Compound; Symmetry; Case; Theory; Remark; E_f [eV]
In₃Ga₅P₇As; Cm, monoclinic; neutral missing phosphorus atom (site 4 of 7), 32-atom cell, from the pure elements; GGA-PBEsol; doubtful: it relaxed to a cell whose proportions differ from the given one's by over 8%; 2.8
KTiPSe₅; P-1, triclinic; neutral potassium self-interstitial, 32-atom cell, from the pure elements; HSE06 hybrid DFT; -; -1.7
Zr7TiN8; P4/mmm; neutral N vacancy (site 4 of 4), 32-atom cell, from the pure elements; GGA-PBEsol; -; 3.6
ZrCu₂Sn; P6₃/mmc, hexagonal; neutral hydrogen in an interstitial position, 32-atom cell, from the pure elements; HSE06 hybrid DFT; doubtful: it includes the strain energy of another functional's geometry; 0.8
W2MoSe2Te4; P3m1; neutral Te-on-Se antisite (site 1 of 2), 36-atom cell, from the pure elements; r2SCAN+rVV10; -; 0.6
CaCu2AlS4; I-42m; neutral S-on-Al antisite, 32-atom cell, from the pure elements; PET-OMat-S (machine-learned potential); -; 4.3
Ta₂NbC₃; P-3m1, trigonal; neutral missing carbon atom (site 3 of 3), 48-atom cell, from the pure elements; r2SCAN+SOC; doubtful; 0.7
SrCdSbBr; R-3m, rhombohedral; neutral cadmium self-interstitial, 32-atom cell, from the pure elements; HSE06+D3(BJ); doubtful: it includes the strain energy of another functional's geometry; 1.6
Ti₈N₃O; C2/m, monoclinic; neutral titanium self-interstitial, 36-atom cell, from the pure elements; DFT-LDA; doubtful: it includes the strain energy of another functional's geometry; 4.0
Ga₄BAs₃Sb₂; R3m, rhombohedral; neutral missing arsenic atom (site 1 of 3), 40-atom cell, from the pure elements; DFT-LDA; doubtful: it includes the strain energy of another functional's geometry; 2.2
ZrPt₂Si₂; P4/nmm, tetragonal; neutral zirconium self-interstitial, 40-atom cell, from the pure elements; optB88-vdW; doubtful: it includes the strain energy of another functional's geometry; 4.4
aluminum monoxycarbide; I-42d, tetragonal; neutral hydrogen in an interstitial position, 32-atom cell, from the pure elements; SevenNet-0 (machine-learned potential); -; 0.7
GaAl₆P₃As₄; P-1, triclinic; neutral missing aluminum atom (next to 3 As and 3 P), 28-atom cell, from the pure elements; HSE06 hybrid DFT; doubtful: it includes the strain energy of another functional's geometry; 2.0
Sr4Sn2Bi5; P-1; neutral Bi vacancy (site 3 of 3), 33-atom cell, from the pure elements; r2SCAN+SOC; doubtful: it includes the strain energy of another functional's geometry; 0.5
RbNaZnS₂; C2/c, monoclinic; neutral missing rubidium atom, 30-atom cell, from the pure elements; DFT-LDA; doubtful: it includes the strain energy of another functional's geometry; 3.2
Ca₅Mg; P-62m, hexagonal; neutral missing calcium atom (next to 9 Ca and 3 Mg), 36-atom cell, Mg-rich; r2SCAN meta-GGA; -; 1.0